Calculated properties

When orthorhombic AuCu2Sn (Amm2) is calculated with HSE06 hybrid DFT, the average volume per atom is 16 A^3/atom.